Simulation summary

r2SCAN0 run on PdNiF6 (R-3), spins parallel finished: total magnetic moment per atom = 0.25 μ_B/atom [expt.: PdNiF6 (LiSbF6 type, R-3): saturation moment per atom = 0.177 μB (4.2 K, magnetization vs 1/H)]
PBEsol run on Ga₅InN₆ (Pmm2) finished: calculated minimum direct energy gap = 1.046 eV
r2SCAN+rVV10 run on C₁₂H₁₂N₂Te₂ (P1̄), at 2 GPa finished: harmonic mean of the directional hole effective masses = 0.909 m_0
PBEsol run on TiIr₂B₄ (Immm) finished: average volume per atom = 9.4 Å3/atom
PBEsol run on Hf₄FeZn (P4/mmm) finished: electronic DOS in a window of about ±0.2 eV centered on the Fermi energy = 0.614 states/eV per atom
HSE06 run on CdZnGeO₄ (P2/m) finished: lowest photon energy hν with α ≥ 10 μm⁻¹ = 4.315 eV, reflectance at 589 nm = 11.42 %, refractive index at 589 nm = 2.021, extinction coefficient at 589 nm = 0.000, refractive index at 193 nm = 2.158, extinction coefficient at 193 nm = 0.435
r2SCANh run on IrAsTe (Pca2₁), -2.25% uniaxial strain along [010], other dimensions held finished: calculated Eg = 1.48 eV
LDA run on Sr₂IrPtGa₄ (Amm2) finished: electronic DOS in a window of about ±0.2 eV centered on the Fermi energy = 0.449 states/eV per atom
WC run on PbVS₃ (Cmc2₁), on the lattice of BaVS3 finished: electronic DOS in a window of about ±0.2 eV centered on the Fermi energy = 0.441 states/eV per atom, spin polarisation near the Fermi level = 69.67 %, largest local spin magnetic moment μ_spin = 0.702 Bohr magnetons
HSE06 run on MgTaPt₂ (Fm3̄m) finished: calculated Eg = 0.00 eV
WC run on Zr₂Ta₂NbFe (C2/m) (remark: doubtful: the average over energy may be far from the value at the Fermi level itself, and can even change the other way) finished: electronic DOS in a window of about ±0.2 eV centered on the Fermi energy = 0.884 states/eV per atom
PBEsol run on ordered Mg₀.₅Hg₀.₂₅Cd₀.₂₅Te (P3m1) finished: average volume per atom = 33.9 Å3/atom